Computed values

| Compound | Space group | Case | Functional | E_vac − EF [eV] |
|---|---|---|---|---|
| Zr5Te4 | I4/m | (110) slab | r2SCAN | 3.57 |